| formula | symmetry | case | method | remark | result |
|---|---|---|---|---|---|
| zinc-blende ZnS | - | Na–vacancy complex (Na_Zn–V_S), charge -1, atom: S with 3 Zn at 2.28 Å and 1 Na at 2.63 Å, 2.6 Å from the defect | HSE06 ΔSCF on r2SCAN geometries | such values missed their lab check, which had only other elements | S 2p core-level shift relative to the perfect crystal -0.98 eV |
| hydroxylated w-ZnO(0001) with a bridging OH coverage of 5.6 nm⁻² | - | surface O atom (bonded to H and Zn; accepting an H bond from O; 0.6 Å above the adsorbate-free surface's top heavy atom) beside the adsorbed product of the step O-H* + ZrCp(NMe2)3 → O-Zr(C5H5)(NMe2)2* + HNMe2, at a coverage of 0.92/nm² | r2SCAN ΔSCF on r2SCAN+rVV10 geometries | its lab check passed, but had no case like this; the slab has an unscreened polarization field; the product may have lower forms | core-hole screening contribution to the O 1s BE shift relative to the substrate signal 1.10 eV |
| monoclinic Ga2O3 | - | Ca at the Ga position (Ca_Ga), charge +1, spin 1, on the Ga site with 6 O at a mean 2.00 Å, about C1 symmetry, nucleus: Ga with 4 O at 1.81 to 1.88 Å, 4.99 Å from the atom with the most spin | HSE | the isotropic part lacks core polarization | isotropic hyperfine parameter a(⁶⁹Ga) -28.0 MHz; ⁶⁹Ga anisotropic hyperfine parameter b (A∥ = a + 2b) -0.37 MHz |
| aqueous conversion of [Ce(C2O4)3(H2O)2]³⁻ (dodecahedral, doublet, ligand bound by 6 carboxyl O) to [Ce(C2O4)3(H2O)3]³⁻ (tricapped trigonal prismatic, doublet, ligand bound by 6 carboxyl O) | - | balanced by liquid water; ligand, in any protonation state: oxalate | ωB97M-V/SMD//B3LYP-D4 with 12 explicit outer waters and a learned potential's vibrations | not checked against measurements; unsure by about 10 kJ/mol | standard Gibbs energy change (ΔG°, 25 °C) 13.0 kJ/mol |
| a single Rh adatom on Si(111), with one F on each top Si atom | - | - | r2SCAN+rVV10 | the saddle lies beneath the surface; may depend on the cell and k-mesh; an idealized termination | height above the topmost atom of the clean surface at the saddle point of the lowest-barrier hop -3.57 Å; absolute Hirshfeld spin moment of the adatom at the saddle point of the easiest hop 0.00 μB |
| amorphous In-Ga mixed oxide with a molar In-to-Ga ratio of 1:5 | - | O atom (neighbours Ga at 1.86 Å (which has 4 O), Ga at 1.88 Å (4 O), Ga at 1.96 Å (3 O); 2.9 Å from the defect) at an O vacancy (charge 0; the missing O was bonded to 3 Ga; nearest metals Ga at 1.4 Å, Ga at 1.5 Å, Ga at 2.3 Å, Ga at 2.7 Å and Ga at 3.4 Å) | r2SCAN with a full core hole | such values missed their lab check; a learned potential made the glass; includes a lasting rearrangement of the glass | O K-edge NEXAFS onset shift referenced to the same atom without the defect 0.03 eV; shift in the center of gravity of the O K-edge absorption relative to the same atom without the defect -0.17 eV |
| Si2CN4 | Aea2 | Mn on Si's site | HSE | less sure for a partly filled d or f shell; the host's gap may be too narrow; this method missed its lab check | transition level ε(0/+1) measured from the VBM 0.69 eV; transition level ε(0/+1) measured down from the CBM 5.10 eV; transition level ε(−1/0) measured from the VBM 1.71 eV; transition level ε(−1/0) measured down from the CBM 4.07 eV; transition level ε(−2/−1) measured from the VBM 3.03 eV; transition level ε(−2/−1) measured down from the CBM 2.75 eV |
| CCCHCO* on Rh(100) | - | - | r2SCAN+rVV10//rev-vdW-DF2 | the same calculation in rev-vdW-DF2 missed its lab check | formation energy relative to CH4(g), H2O(g) and H2(g) 5.23 eV |
| free-standing fluorite-type CeO2 (Fm-3m) nanosheet with (110) faces and 8 cation layers | - | each surface carrying 2 added HCl per 42 Å² | one-shot HSE06 on r2SCAN+rVV10 orbitals and geometries | not checked against measurements; sensitive to the arrangement of H; the k-mesh can miss a band edge | depth of the valence band maximum below the higher of the two surface vacuum levels 8.13 eV; IE (lower-E_vac face) 7.93 eV |
| bilayer of α-In2Se3-type In2Te3 (fourfold side up) on α-In2Se3-type In2Te3 (fourfold side down) midway between AbBcA BaCcB and AbBcA CbAaC stacking | - | stacking listed bottom to top, anions in uppercase | rev-vdW-DF2 | not checked against measurements; a layer's own planes slip at some shifts, so it may keep its form only by symmetry; sensitive to the choice of valence shells | interlayer distance between facing atomic planes 3.156 Å |
| MgF2 (110) surface | - | top Mg atom (originally bonded to 5 F) carrying 1 en (en = ethylenediamine), A = 1.58 nm² per surface cell | r2SCAN+rVV10 | - | atomic charge of Mg from Bader analysis 1.78 e; total Bader charge of the ligands 0.07 e; Δz of the Mg atom (positive outward) 0.10 Å; shortest Mg–surface bond length 1.97 Å; number of remaining Mg–surface bonds 5 |
| bare Cu(100) | - | band of the skeletal bend at N bonded to two C and two Cu (mixed with the rock of CH3 bonded to N; symmetric Cu-N stretch of N bonded to two C and two Cu; one mode per cell) at the reacting site after the step SiMe3(NMe2) → SiMe3* + NMe2*, 1.0 nm² cell | rev-vdW-DF2 | such values missed their lab check in r2SCAN+rVV10; the product may have lower forms | band position (harmonic approximation) 476 cm^-1 |
| bare WC(0001), ending in W | - | ordered monolayer of the carboxylic acid C7H6O2 (R-COOH → RCOO* + ½ H2, R = phenyl), Γ = 3.42 molecules nm⁻², 1/cell | rev-vdW-DF2 | this kind of calculation missed its lab check; such tilts were far too large | tilt angle of the tails relative to the surface normal 2 degrees |
| surface reaction Ti(CH3)(ads) + H(ads) → Ti(ads) + CH4(ads) on Ti5Si3(0001), Si/Ti-terminated | - | - | harmonic transition-state theory on optB88-vdW//rev-vdW-DF2 | the same calculation in rev-vdW-DF2 missed its lab check on barriers; the program warned about an electronic state; the saddle is only one stage's, and another may be higher; DFT didn't follow the whole path | log10 of the site-normalized forward rate constant in s⁻¹ at unit coverages, 200 °C -4.5; log10 of the site-normalized forward rate constant in s⁻¹ at unit coverages, 300 °C -1.4; log10 of the site-normalized forward rate constant in s⁻¹ at unit coverages, 400 °C 0.8; log10 kb (s⁻¹ per site, unit coverages) at 300 °C 9.5 |
| second transition structure in the reaction where the NH2O⁻ anion cleaves the Si–N bond of Si(NHSiH3)3–NH2 (a molecular model of silicon nitride) in water | - | 3 further explicit waters, etchant at 1 mol/L, associative path; at this point: H transfer | B3LYP-D4/C-PCM | - | magnitude of the imaginary vibrational frequency 625 cm^-1 |
| adsorbate-free (-111) face of monoclinic-phase HfO2 | - | band of the symmetric Si-Cl stretch of Cl bonded to Si (mixed with the Si-Cl stretch of Cl bonded to Hf and Si; one mode per cell) at the reacting site after the step SiCl4 → SiCl3* + Cl*, A_cell = 1.3 nm² | GGA-PBEsol | such values missed their lab check in r2SCAN+rVV10; the product may have lower forms | band position (harmonic approximation) 547 cm^-1 |